Computed values

Crystal, System, Theory, Remark, Thermodynamic threshold (T = 0 K) [eV]
gas-phase ion-pair formation e⁻ + GaCl2(NEtMe) → GaCl2⁻ + NEtMe⁺ (rearranged) + e⁻, -, ωB97M-V//ωB97X-D3(BJ), not checked against measurements, 5.18
CFCl⁺ + I + 2e⁻ channel in electron ionization of gaseous CFClI, -, ωB97M-V//ωB97X-D3(BJ), not checked against measurements, 11.22
ClO2⁺ + F + 2e⁻ channel in electron ionization of gaseous ClO2F, -, PBE0-D3(BJ)//ωB97X-D3(BJ), not checked against measurements, 12.74
the gas-phase ion-pair formation e⁻ + Si(nPr)(OMe)2 → Si(OMe)2⁺ + nPr⁻ + e⁻, -, B2GP-PLYP-D3(BJ)//ωB97X-D3(BJ), not checked against measurements, 10.10
gas-phase dissociative electron attachment e⁻ + ZrCl3(OPh) → ZrCl3 + OPh⁻, -, ωB97M-V//ωB97X-D3(BJ), not checked against measurements, 1.99
gas-phase ion-pair formation e⁻ + InCl(OMe) → In(OMe)⁺ + Cl⁻ + e⁻, -, PBE0-D3(BJ)//ωB97X-D3(BJ), not checked against measurements, 6.72
the gas-phase dissociative ionization e⁻ + CoCl2 → CoCl⁺ + Cl + 2 e⁻, -, PBE0-D3(BJ)//ωB97X-D3(BJ), not checked against measurements, 12.84
the gas-phase ion-pair formation e⁻ + ZrHCl2 → ZrCl2⁺ + H⁻ + e⁻, -, ωB97M-V//ωB97X-D3(BJ), not checked against measurements, 9.56
the gas-phase dissociative electron attachment e⁻ + AsCl2(SMe) → AsCl2⁻ + SMe, -, ωB97M-V//ωB97X-D3(BJ), not checked against measurements; a ground state's spin is unsure, 0.69
gas-phase dissociative ionization e⁻ + GeMe3(CH2tBu) → GeMe2(CH2tBu) + CH3⁺ + 2 e⁻, -, PBE0-D3(BJ)//ωB97X-D3(BJ), not checked against measurements, 13.27
the gas-phase dissociative electron attachment e⁻ + TeHEt → TeEt + H⁻, -, CCSD(T)//ωB97X-D3(BJ), not checked against measurements, 1.99
gas-phase EI fragmentation pathway GaBr3(C2H4) + e⁻ → [GaBr3]⁺ + C2H4 + 2e⁻, -, ωB97M-V//ωB97X-D3(BJ), not checked against measurements, 10.79
the gas-phase dissociative electron attachment e⁻ + GeCl3(OtBu) → GeCl3⁻ + OtBu, -, PBE0-D3(BJ)//ωB97X-D3(BJ), not checked against measurements, -0.25
"dissociative attachment (e + SiF → Si⁻ + F, gas phase)", -, ωB97M-V//ωB97X-D3(BJ), not checked against measurements, 4.85
dissociative electron attachment to gas-phase CClBrI yielding Br⁻ and CClI, -, r2SCAN-D4//ωB97X-D3(BJ), not checked against measurements, -0.81
gas-phase EI fragmentation pathway SiH3SiH + e⁻ → Si(SiH3) + H⁺ + 2e⁻, -, ωB97M-V//ωB97X-D3(BJ), not checked against measurements, 16.69
gas-phase EI fragmentation pathway TiOF2 + e⁻ → TiOF + F⁺ + 2e⁻, -, CCSD(T)//ωB97X-D3(BJ), not checked against measurements; some of this molecule's thresholds have a large triples correction, 23.88
the gas-phase dissociative electron attachment e⁻ + AlMe(NHtBu) → Al(NHtBu) + CH3⁻, -, B2GP-PLYP-D3(BJ)//ωB97X-D3(BJ), not checked against measurements, 1.70
gas-phase dissociative ionization e⁻ + Ta(NtBu)Cl → TaCl⁺ + NtBu + 2 e⁻, -, B2GP-PLYP-D3(BJ)//ωB97X-D3(BJ), not checked against measurements, 13.71
process MnS(g) + e⁻ → Mn(g) + S⁺(g) + 2e⁻, -, CCSD(T)//ωB97X-D3(BJ), not checked against measurements, 13.04
gas-phase dissociative electron attachment e⁻ + SiMe(OMe)2 → SiMe(OMe)⁻ + OCH3, -, ωB97M-V//ωB97X-D3(BJ), not checked against measurements, 3.13
gas-phase dissociative ionization e⁻ + InH3(NCMe) → InH2(NCMe) + H⁺ + 2 e⁻, NCMe: acetonitrile, PBE0-D3(BJ)//ωB97X-D3(BJ), not checked against measurements, 16.64
the gas-phase dissociative ionization e⁻ + SnH(vinyl) → SnH⁺ + C2H3 + 2 e⁻, -, PBE0-D3(BJ)//ωB97X-D3(BJ), not checked against measurements, 10.02
the gas-phase ion-pair formation e⁻ + SiH2(NHtBu)2 → SiH2(NHtBu)⁻ + NHtBu⁺ (rearranged) + e⁻, -, ωB97M-V//ωB97X-D3(BJ), not checked against measurements, 8.10